DFT results

chalcopyrite ZnSiN$_{2}$, under biaxial strain of +3% in the (110) plane, other dimensions fixed by HSE06 hybrid DFT → average nearest-neighbor distance 1.844 Å, shortest Si nearest-neighbour distance 1.768 Å, maximum first-shell bond length around silicon 1.778 Å
ZrMoS$_{4}$ in Pm, under biaxial strain of +3% in the (001) plane, other dimensions fixed by r²SCAN+D3(BJ) → average nearest-neighbor distance 2.471 Å, shortest Mo nearest-neighbour distance 2.449 Å, maximum first-shell bond length around molybdenum 2.470 Å
ZrRuPdGa in F-43m, using the ZrRuCoGa cell parameters by DFT (PBEsol) → average nearest-neighbor distance 2.645 Å, ⟨d⟩ from the Pd site to its 8 NNs 2.645 Å
Zr$_{2}$Se in P-3m1, using the Zr$_{2}$S cell parameters by r2SCAN meta-GGA → average nearest-neighbor distance 2.652 Å, ⟨d⟩ from the Se site to its 6 NNs 2.652 Å
Sr2MnCdO2Se2 in Cm, on the lattice of Sr2MnZnO2Se2 by r2SCAN meta-GGA → average nearest-neighbor distance 2.243 Å, d$_{avg}$ (Cd site to first-shell neighbours) 2.097 Å
RuPtO4 in Cmmm, +2.4% biaxial strain in the (001) plane, other dimensions held by r2SCAN meta-GGA → average nearest-neighbor distance 1.995 Å, shortest Ru nearest-neighbour distance 1.983 Å, maximum first-shell bond length around ruthenium 1.998 Å
MgZn2O3 in I4/mmm, +1.6% biaxial strain in the (001) plane, other dimensions held by r2SCAN meta-GGA → average nearest-neighbor distance 2.120 Å, shortest Zn nearest-neighbour distance 2.131 Å, maximum first-shell bond length around zinc 2.161 Å
ordered Hg$_{0.5}$Cd$_{0.5}$C$_{2}$N$_{2}$S$_{2}$ in I-4, +3% strain along the [100] axis, no transverse cell relaxation by r2SCAN meta-GGA → average nearest-neighbor distance 1.476 Å, shortest N nearest-neighbour distance 1.167 Å, maximum first-shell bond length around nitrogen 1.167 Å
SbTe$_{5}$ in P2/m, under biaxial strain of +3% in the (001) plane, other dimensions fixed by r2SCAN meta-GGA → average nearest-neighbor distance 2.989 Å, shortest Sb nearest-neighbour distance 3.106 Å, maximum first-shell bond length around antimony 3.176 Å
TiNiGe in Pnma, under biaxial strain of +1.5% in the (001) plane, other dimensions fixed by r2SCAN meta-GGA → average nearest-neighbor distance 2.461 Å, shortest Ti nearest-neighbour distance 2.636 Å, maximum first-shell bond length around titanium 3.015 Å
D022 VNi$_{3}$, [100], [001] shear strain component = +3.38% by r2SCAN meta-GGA → average nearest-neighbor distance 2.451 Å, shortest Ni nearest-neighbour distance 2.451 Å, maximum first-shell bond length around nickel 2.537 Å
Sc2HfN in Immm, +2.4% biaxial strain in the (001) plane, other dimensions held by r2SCAN meta-GGA → average nearest-neighbor distance 2.253 Å, shortest N nearest-neighbour distance 2.242 Å, maximum first-shell bond length around nitrogen 2.264 Å
Hg3ZnSe4 in R3m, +2% biaxial strain in the (11-20) plane, other dimensions held by r2SCAN meta-GGA → average nearest-neighbor distance 2.623 Å, shortest Hg nearest-neighbour distance 2.688 Å, maximum first-shell bond length around mercury 2.702 Å
GaAl$_{2}$B$_{2}$P$_{5}$ in Imm2, using the GaAl$_{2}$B$_{2}$As$_{5}$ cell parameters by r2SCAN meta-GGA → average nearest-neighbor distance 2.288 Å, ⟨d⟩ from the P site to its 4 NNs 2.314 Å
MoSi2-type Au$_{2}$Al in I4/mmm, under biaxial strain of +3% in the (110) plane, other dimensions fixed by r2SCAN meta-GGA → average nearest-neighbor distance 2.748 Å, shortest Al nearest-neighbour distance 2.748 Å, maximum first-shell bond length around aluminum 3.395 Å
tungstenite (WS$_{2}$) in P6$_{3}$/mmc, [11-20], [0001] shear strain component = +2.25% by HSE06+D3 → average nearest-neighbor distance 2.390 Å, shortest S nearest-neighbour distance 2.390 Å, maximum first-shell bond length around sulfur 2.391 Å